[harmonic transition-state theory on rev-vdW-DF2] elementary step CH2OH* → CH2* + OH* over the Si termination of hexagonal MoSi2(10-11) (remark: this method missed its lab check on barriers): 300 °C reverse rate constant per site at unit coverages, log10(k/s⁻¹) = -6.7
[r2SCAN with semicore states] amorphous phase of InGaZnO4 (3 K/ps quench), In atom (bonded to 6 O at 2.05 to 2.42 Å), quenched, defect-free, sample ID 3 (remark: such values missed their lab check, which had only other elements; a learned potential made the glass): ¹¹⁵In quadrupolar coupling constant C_Q = 289 MHz
[scalar-relativistic MP2] an isolated pair of neutral Zn and Se atoms, lowest electronic state found, classical scattering by the repulsive part of the potential, by centre-of-mass energy (remark: not checked against measurements): diffusion cross-section Q⁽¹⁾ at E = 100 eV = 3.67 Å², diffusion cross-section Q⁽¹⁾ at E = 300 eV = 2.34 Å², diffusion cross-section Q⁽¹⁾ at E = 1000 eV = 1.33 Å², diffusion cross-section Q⁽¹⁾ at E = 3000 eV = 0.680 Å²
[B2GP-PLYP-D3(BJ)//ωB97X-D3(BJ)] the gas-phase dissociation SiF2(SH) → SiF2 + SH (remark: not checked against measurements): bond dissociation energy at 0 K = 1.77 eV
[HSE06-D3(BJ)//r2SCAN+rVV10 with a CCSD(T) cluster correction] β-Si3N4(0001) with 6.0 NH2 and 6.0 NH per nm², etch step (*N)2(*NH)SiF + H2S(g) → (*N)2SiF(SH)···*NH2 (H2S adding across the Si-N back bond (to *NH)), 1.50 nm² cell (remark: not checked against measurements): pre-reaction adsorption energy (negative = favorable) = -0.30 eV, product energy relative to the separated reactants = 1.12 eV
[optB88-vdW//rev-vdW-DF2] surface reaction CH3CHCH2* → CH3CHCH* + H* on the Si-terminated PtSi(011) surface (axes b < a < c) (remark: not checked against measurements): ΔE_rxn (species adsorbed separately) = 0.20 eV
[DD-r2SCAN] monoclinic hafnium dioxide [P21/c], nitrogen substituting for oxygen (N_O), O site with 4 Hf ligands, mean bond length 2.20 Å, net spin moment 1 μB when the charge is 0 and 0 μB when it is -1, metastable geometry at charge 0 (remark: one charge is never the lowest (negative U); the host also self-traps holes; such values missed their lab check): emission bandwidth at 0 K for hole capture by a center of charge -1 = 0.50 eV
[rev-vdW-DF2//r2SCAN+rVV10] Mo(110) + (2×1)-O(3-fold hollow) at θ = 1/2, reaction aniline → NHPh* + H* (by N-H scission, on the surface's metal atoms), 1.12 nm² surface unit cell (remark: r2SCAN+rVV10 missed its lab check on barriers): Ea from the adsorbed state = 1.10 eV, energy of the transition state with respect to the separated reactants = -0.12 eV
[rev-vdW-DF2] Si (001) (2×1 phase, H-capped elsewhere), band of the antisymmetric Ge-H stretch of GeH3 bonded to Si (mixed with the antisymmetric Ge-H stretch of GeH3 bonded to Ge; 2 modes per cell) at the reacting site after the step Ge2H6(g) → GeH3* + GeH3* (at neighbouring atoms of two dimers in one row (bare Si and bare Ge)), 2.4 nm² supercell (remark: the product may have lower forms): intensity-weighted mean harmonic frequency = 2064 cm^-1
[harmonic transition-state theory on r2SCAN+rVV10//rev-vdW-DF2] decomposition AlH3F* → AlH2F* + H* over Al-terminated γ-TiAl(110) (remark: the same calculation in rev-vdW-DF2 missed its lab check on barriers; a bond is so stretched that an adsorbate may be little more than its pieces; the slab's lower magnetic state isn't used): log10(kf/s⁻¹) at 200 °C = 10.9, log10(kf/s⁻¹) at 300 °C = 11.3, log10(kf/s⁻¹) at 400 °C = 11.6, 300 °C reverse rate constant per site at unit coverages, log10(k/s⁻¹) = 9.7
[r²SCAN] amorphous phase of In-Ga-Zn-O with 10:1:1 cation stoichiometry, In atom (neighbours O at 2.06, 2.10, 2.15, 2.23 and 2.33 Å; nearest metal In at 2.96 Å; 2.34 Å from the defect) at an O vacancy (charge +1; the missing O was bonded to 2 In and 1 Ga; nearest metals Ga at 2.0 Å, In at 2.3 Å, In at 2.7 Å, Zn at 3.6 Å and Ga at 3.8 Å) (remark: not checked against measurements; a learned potential made the glass; this method's Ga and In couplings were 30 to 70% too small in two measured radicals; the isotropic part lacks core polarization; this form is never the stable one in HSE06): A_iso(¹¹⁵In) = 441 MHz, principal value of A(¹¹⁵In) with the smallest magnitude = 417 MHz, principal ¹¹⁵In hyperfine coupling constant of intermediate magnitude = 418 MHz, ¹¹⁵In A-tensor principal value (largest by absolute value) = 488 MHz
[HSE] 4H-SiC [P63mc], B on Si's site next to interstitial O, 4H polytype, charge 0, spin 1/2, on the hexagonal site of Si, about C1 symmetry, nucleus: Si with 4 C at 1.82 to 1.89 Å, 1.82 Å from the atom with the most spin, mean of 2 alike (remark: the isotropic part lacks core polarization): A_iso(²⁹Si) = 32.7 MHz, anisotropic part b of the silicon-29 hyperfine interaction (where A∥ = a + 2b) = 0.92 MHz
[ωB97M-V//ωB97X-D3(BJ)] gas-phase dissociative ionization e⁻ + NsBu2 → CH3CH2CH(CH3)N⁺ (rearranged) + CH3CHCH2CH3 + 2 e⁻, parent molecule: di-sec-butylaminyl radical (remark: not checked against measurements): 0 K thermochemical limit for the reaction = 9.35 eV
[r2SCAN-D4//ωB97X-D3(BJ)] gas-phase dissociative ionization e⁻ + AlH2(NEtMe2) → AlH(NEtMe2)⁺ + H + 2 e⁻ (remark: not checked against measurements): 0 K thermochemical limit for the reaction = 8.60 eV
[rev-vdW-DF2] bare W(110), ordered monolayer of the alkyne C12H5F17 (R-C≡CH → RCC* + ½ H2, R = 1H,1H,2H,2H-perfluorodecyl), 2.83 molecules per nm², 1 per cell (remark: this kind of calculation missed its lab check; such tilts were far too large): chain tilt θt away from the perpendicular to the surface = 47 deg
[r²SCAN] zinc-blende cadmium(II) sulfide [F-43m], iron substituting for cadmium (Fe_Cd): unpaired electron count at charge +1 = 5, unpaired electron count at charge 0 = 4, Fe site-projected magnetic moment inside the PAW augmentation sphere, defect charge +1 = 3.76 μ_B, Fe site-projected magnetic moment inside the PAW augmentation sphere, defect charge 0 = 3.46 μ_B